| formula | space group | system | functional | result |
|---|---|---|---|---|
| Mg7TiH16 | #225 | - | DFT (r2SCAN) | incompressibility 68 GPa |
| BaNd2FeS5 | #140 | - | DFT (r2SCAN) | incompressibility 67 GPa |
| BiCdInCl6 | #163 | - | r2SCAN+rVV10 | bismuth electric field gradient (Vzz) 2.89 ×10²¹ V/m²; asymmetry parameter of the electric field gradient at Bi 0.00; modulus of the bismuth nuclear quadrupole coupling e²Qq/h 29.5 MHz; highest NQR transition frequency for Bi 4.92 MHz; cadmium electric field gradient (Vzz) -0.095 ×10²¹ V/m²; asymmetry parameter of the electric field gradient at Cd 0.00 |
| C10H12AgN7O3 | #2 | - | r2SCAN+rVV10 shifted to the HSE06 gap | refractive index at 589 nm in a direction 56° from the a axis 1.71; refractive index at 589 nm in a direction 47° from the a axis 1.84; n (λ = 589 nm, E at 30° to b) 1.86 |
| Ta4FeNi | #124 | - | DFT (r2SCAN) | plasma energy 2.96 eV; root-mean-square Fermi velocity 2.40 ×10⁵ m/s; product of resistivity and mean free path 15.4 ×10⁻¹⁶ Ω m²; lowest plasma frequency ωp 2.88 eV; largest intraband plasma frequency 3.13 eV; resistivity × MFP along the best axis 14.1 ×10⁻¹⁶ Ω m² |
| Nb4GeC2N | P-6m2 | - | DFT (r2SCAN) | CIE L* 77; CIE a* 0.00; b* 2; C*ab 2 |
| TmTe3 (thulium tritelluride) | #63 | - | r2SCAN+rVV10 | imaginary dielectric function ε2 (interband only) at 3 eV 7.2; imaginary dielectric function ε2 (interband only) at 5 eV 12 |
| Cu2TiSe3 | #12 | - | r2SCAN + spin-orbit coupling | r2SCAN+SOC band gap 0.31 eV |
| C5H6AgClN2O4 | #2 | - | r2SCAN+rVV10 | conduction-band density-of-states effective mass 5.6 m_0; effective density of states in the conduction band at 300 K 3.3e+20 per cm³; E_CB2 − E_CB1 0.17 eV; hole effective mass mp* 4.0 m_0; density-of-states mass md* for holes 7.1 m_0; effective DOS Nv (T = 300 K) 4.7e+20 per cm³ |
| Pt4Cu3Si | #139 | - | DFT (r2SCAN) | computed band gap 0.00 eV |
| Gd2YNiPt2Sn3 | #38 | - | DFT (r2SCAN) | shortest Ni–Sn bond length 2.70 angstrom; shortest Pt–Sn bond length 2.87 angstrom; shortest Y–Pt bond length 3.00 angstrom; shortest Gd–Pt bond length 3.01 angstrom |
| LaSn2Bi | #123 | 119Sn Mössbauer parameters | r2SCAN+rVV10 | Sn IS vs. CaSnO3 or SnO2 2.55 mm/s; quadrupolar splitting for Sn -1.40 mm/s; tin electric field gradient (Vzz) 16.8 ×10²¹ V/m²; asymmetry parameter of the electric field gradient at Sn 0.00 |